formula, case, functional, remark, result
Ga dangling bond (two Sb and one O neighbours) near the interface of Al2O3 on Ga-terminated GaSb(001), "0.2 Å into the GaSb from interface 1, the upper cation-terminated (001) face of GaSb against Al2O3, total charge 0, reaction: Ga• + H2 → Ga-H + H", HSE06, "one path at one site in one model; the released atom ends up bonded, not free; not checked against measurements", EIS relative to neutral DB + H2(g) 0.29 eV; transition-state energy relative to the isolated neutral dangling bond and gas-phase H2 1.63 eV; asymptotic reaction energy (separated reactants to separated products) 1.63 eV
"Si3≡Si• dangling bond near the SiO2/Si(001) interface, model 3", "0.8 Å into the Si from interface 2, total charge 0, reaction: Si• + H2 → Si-H + H", r2SCAN, one path at one site in one model; the same calculation in HSE06 missed its lab check, EIS relative to neutral DB + H2(g) 0.25 eV; asymptotic reaction energy (separated reactants to separated products) 1.28 eV
a Si dangling bond (backed by two Si and one O) near the interface of Hf0.5Zr0.5O2/SiO2 on Si(001), "0.6 Å into the Si from interface 1, the upper (001) face of Si against SiO2, total charge 0, reaction: Si• + H2 → Si-H + H", HSE06, "one path at one site in one model; the released atom ends up bonded, not free; this method missed its lab check", EIS relative to neutral DB + H2(g) 0.15 eV; transition-state energy relative to the isolated neutral dangling bond and gas-phase H2 1.02 eV; relative energy of the final state (zero: separated neutral dangling bond and H2 gas molecule) 0.29 eV; asymptotic reaction energy (separated reactants to separated products) 1.01 eV
"In DB (neighbors: 2 P, 1 O) near the Al2O3/InP(001) interface (In-terminated InP)", "0.5 Å into the InP from interface 1, the upper cation-terminated (001) face of InP against Al2O3, total charge 0, reaction: In• + H2 → In-H + H", LC-ωPBE, "one path at one site in one model; the released atom ends up bonded, not free; not checked against measurements", EIS relative to neutral DB + H2(g) 0.04 eV; transition-state energy relative to the isolated neutral dangling bond and gas-phase H2 1.20 eV; asymptotic reaction energy (separated reactants to separated products) 1.51 eV
"dangling bond on an N atom bonded to three Ga, near Si3N4/polar-Al0.25Ga0.75N interfaces", "0.9 Å into the Al0.25Ga0.75N from interface 2, the N face, (000-1), of Al0.25Ga0.75N against Si3N4, total charge 0, reaction: N• + H2 → N-H + H", r2SCAN, "one path at one site in one model; the released atom ends up bonded, not free; the start is hardly a minimum; not checked against measurements", EIS relative to neutral DB + H2(g) 0.79 eV
near-interface Si dangling-bond defect backed by one N and two C at nitrided SiO2 on 4H-SiC(11-20), "0.6 Å into the 4H-SiC from interface 2, total charge 0, reaction: Si• + H2 → Si-H + H", r²SCAN+rVV10, one path at one site in one model; the same calculation in HSE06 missed its lab check, EIS relative to neutral DB + H2(g) 0.28 eV; asymptotic reaction energy (separated reactants to separated products) 0.70 eV
N dangling bond with three Ga back bonds close to the interface of Al2SiO5 on (0001) GaN, "1.1 Å into the GaN from interface 2, the N face, (000-1), of GaN against Al2SiO5, total charge 0, reaction: among the atoms of N• + H2, a step that breaks N-H and forms N-H", r²SCAN+rVV10, one path at one site in one model; not checked against measurements, EIS relative to neutral DB + H2(g) 0.08 eV; relative energy of the final state (zero: separated neutral dangling bond and H2 gas molecule) 0.08 eV; asymptotic reaction energy (separated reactants to separated products) -0.17 eV
a Ga dangling bond (backed by three N) near the interface of SiO2 on the polar faces of Al0.25Ga0.75N, "0.6 Å into the Al0.25Ga0.75N from interface 1, the metal face, (0001), of Al0.25Ga0.75N against SiO2, total charge 0, reaction: Ga• + H2 → Ga-H + H", HSE06, "one path at one site in one model; the H2 is bound to the site; the released atom ends up bonded, not free; not checked against measurements", EIS relative to neutral DB + H2(g) -0.21 eV; transition-state energy relative to the isolated neutral dangling bond and gas-phase H2 0.85 eV; relative energy of the final state (zero: separated neutral dangling bond and H2 gas molecule) -0.12 eV; asymptotic reaction energy (separated reactants to separated products) 1.21 eV
N dangling bond with three Al back bonds close to the interface of Al2O3 on (0001) Al0.25Ga0.75N, "1.1 Å into the Al0.25Ga0.75N from interface 2, the N face, (000-1), of Al0.25Ga0.75N against Al2O3, total charge 0, reaction: N• + H2 → N-H + H", r²SCAN+rVV10, "one path at one site in one model; the start was held apart, and is no minimum; the H2 is bound to the site; the released atom ends up bonded, not free; not checked against measurements", EIS relative to neutral DB + H2(g) 0.39 eV
Si dangling bond back-bonded to two Si atoms and one O atom near the interface of a Si(001)/SiO2/Al-doped HfO2 stack, "0.5 Å into the Si from interface 1, the upper (001) face of Si against SiO2, total charge 0, reaction: Si• + H2 → Si-H + H", r2SCAN, one path at one site in one model; the same calculation in HSE06 missed its lab check, EIS relative to neutral DB + H2(g) 0.05 eV; transition-state energy relative to the isolated neutral dangling bond and gas-phase H2 0.94 eV; asymptotic reaction energy (separated reactants to separated products) 1.01 eV
"dangling bond on an N atom bonded to three Ga, near Si3N4/polar-GaN interfaces", "0.8 Å into the GaN from interface 2, the N face, (000-1), of GaN against Si3N4, total charge 0, reaction: N• + H2 → N-H + H", HISS, "one path at one site in one model; the released atom ends up bonded, not free; the reactants have a lower arrangement; not checked against measurements", EIS relative to neutral DB + H2(g) 0.32 eV
dangling bond on a Si atom with two Si-Ge bonds and one Si-Si bond near the interface of a HfO2/SiO2 gate stack on Si0.75Ge0.25(001) pseudomorphically strained to Si, "0.6 Å into the Si0.75Ge0.25 from interface 4, the lower (001) face of Si0.75Ge0.25 against SiO2, total charge 0, reaction: Si• + H2 → Si-H + H", LC-ωPBE, "one path at one site in one model; the released atom ends up bonded, not free; an end point may not be fully relaxed; the same calculation in HSE06 missed its lab check", EIS relative to neutral DB + H2(g) 0.30 eV; asymptotic reaction energy (separated reactants to separated products) 1.06 eV
O₂Ge-back-bonded Ge dangling bond near the GeO2/Ge(001) interface of model 2, "1.1 Å into the amorphous GeO2 from interface 1, total charge 0, reaction: Ge• + H2 → Ge-H + H", RPBE, one path at one site in one model; not checked against measurements, EIS relative to neutral DB + H2(g) 0.37 eV; transition-state energy relative to the isolated neutral dangling bond and gas-phase H2 1.93 eV; asymptotic reaction energy (separated reactants to separated products) 1.67 eV
a Si dangling bond (backed by three Si) near the interface of Si2N2O on Si(001), "1.0 Å into the Si from interface 2, total charge 0, reaction: Si• + H2 → Si-H + H", HISS, "one path at one site in one model; the released atom ends up bonded, not free; an end point may not be fully relaxed; the same calculation in HSE06 missed its lab check", EIS relative to neutral DB + H2(g) 0.59 eV; transition-state energy relative to the isolated neutral dangling bond and gas-phase H2 1.47 eV; asymptotic reaction energy (separated reactants to separated products) 1.16 eV
threefold-coordinated Si atom bonded to two O and one Si near the interface of SiO2 on Si0.75Ge0.25(110) strained to the in-plane lattice constant of Si, "1.4 Å into the amorphous SiO2 from interface 1, total charge 0, reaction: Si• + H2 → Si-H + H", HSE06, "one path at one site in one model; the released atom ends up bonded, not free; this method missed its lab check", EIS relative to neutral DB + H2(g) 0.16 eV; transition-state energy relative to the isolated neutral dangling bond and gas-phase H2 1.02 eV; relative energy of the final state (zero: separated neutral dangling bond and H2 gas molecule) 0.14 eV; asymptotic reaction energy (separated reactants to separated products) 0.73 eV
As3≡Ga• dangling bond near the HfO2/GaAs(110) interface, "1.0 Å into the GaAs from interface 2, the lower (110) face of GaAs against HfO2, total charge 0, reaction: Ga• + H2 → Ga-H + H", HISS, "one path at one site in one model; the released atom ends up bonded, not free; not checked against measurements", EIS relative to neutral DB + H2(g) 0.31 eV; transition-state energy relative to the isolated neutral dangling bond and gas-phase H2 1.03 eV; relative energy of the final state (zero: separated neutral dangling bond and H2 gas molecule) 0.14 eV; asymptotic reaction energy (separated reactants to separated products) 1.37 eV